formula & case & method & remark & transition-state energy relative to the separately adsorbed reactants [eV] \\
\hline
the reaction CH3C(CH2)(CH3)NH2* + O* → CH3C(CH)(CH3)NH2* + OH* on Ru(0001) & - & rev-vdW-DF2 & this method missed its lab check & 1.36 \\
reaction Sc(acac)* + H* → Sc* + Hacac* on Al/Sc-terminated Al3Sc(111) & Hacac: acetylacetone (enol), acac: acetylacetonate & r2SCAN+rVV10//rev-vdW-DF2 & the same calculation in rev-vdW-DF2 missed its lab check; the saddle is only one stage's, and another may be higher; the barrier may be too low, as DFT didn't follow the whole path; DFT didn't follow the whole path & 3.90 \\
CH$_2$NCHC(CH$_2$)O* + O* → CH$_2$C(O)CHNCH* + OH* on Cu(111) & - & RPBE//rev-vdW-DF2 & - & 1.12 \\
reaction MoBr* + H* → Mo* + HBr* on Mo(110) & - & r2SCAN+rVV10//rev-vdW-DF2 & the same calculation in rev-vdW-DF2 missed its lab check; only an estimate, as no saddle converged; the top lies below the separated reactants or products & 1.85 \\
the reaction Co(CH2CHCH2)* + O* → Co(CH2CHCH)* + OH* on Co(0001) & - & r2SCAN+rVV10//rev-vdW-DF2 & the same calculation in rev-vdW-DF2 missed its lab check & 0.99 \\
reaction HI* + O* → OH* + I* on Al/Rh-terminated RhAl(110) & - & r2SCAN+rVV10//rev-vdW-DF2 & the same calculation in rev-vdW-DF2 missed its lab check; the top lies below the separated reactants or products & -0.05 \\
reaction RhCp(CO)2* + O* → RhCp(CO)* + CO2* on Rh(111) & - & optB88-vdW//rev-vdW-DF2 & the same calculation in rev-vdW-DF2 missed its lab check; a lower path, on which other bonds change too, may exist & 1.33 \\
CoCl$_2$* + SiH$_3$* → CoCl* + SiH$_3$Cl* on CoSi(100) (Co/Si termination) & - & r2SCAN+rVV10//rev-vdW-DF2 & the same calculation in rev-vdW-DF2 missed its lab check; the energy of spin polarization is rev-vdW-DF2's; the slab's lower magnetic state isn't used & 1.13 \\
reaction SiCH3* + H* → CH4* + Si* on Si-terminated C49-TiSi2(021) (axes a < c < b) & - & optB88-vdW//rev-vdW-DF2 & the same calculation in rev-vdW-DF2 missed its lab check & 2.17 \\
the reaction WF6* + Si* → WF5* + SiF* on W(110) & - & rev-vdW-DF2 & this method missed its lab check; an adsorbed state has a lower form, perhaps behind a barrier & 0.72 \\
the reaction CH3NC(CH3)O* + O* → CH3C(O)NCH2* + OH* on Ir(111) & - & RPBE//rev-vdW-DF2 & - & 1.76 \\
reaction NiCl2* + SiH3* → NiCl* + SiH3Cl* on Ni-terminated δ-Ni2Si(100) (axes b < a < c) & - & optB88-vdW//rev-vdW-DF2 & the same calculation in rev-vdW-DF2 missed its lab check; further bonds break past the saddle & 0.92 \\
reaction NbCp2* + H* → Nb(Cp)* + CpH* on Si-terminated NbSi2(10-12) & - & r2SCAN+rVV10//rev-vdW-DF2 & the same calculation in rev-vdW-DF2 missed its lab check; a lower path, on which other bonds change too, may exist; the barrier may be far too high, as the path may not begin at the reactant's lowest pose; only an estimate, as no saddle converged & 1.74 \\
reaction Ti(N(CH3)2)2Cl* + Al(CH3)3Cl* → Ti(N(CH3)2)2(CH3)Cl* + Al(CH3)2Cl* on Al-terminated γ-TiAl(110) & - & RPBE//rev-vdW-DF2 & a lower minimum lies just before the saddle; only an estimate, as no saddle converged & 1.90 \\
AlH(CH$_3$)$_2$Cl* + NiCl* → Al(CH$_3$)$_2$Cl* + NiHCl* on NiAl(110) (Al/Ni termination) & - & optB88-vdW//rev-vdW-DF2 & the same calculation in rev-vdW-DF2 missed its lab check; only an estimate, as no saddle converged & 0.16 \\
reaction MoCl5* + Si* → MoCl4* + SiCl* on Si-terminated hexagonal MoSi2(10-11) & - & RPBE//rev-vdW-DF2 & the surface itself rearranges & 1.05 \\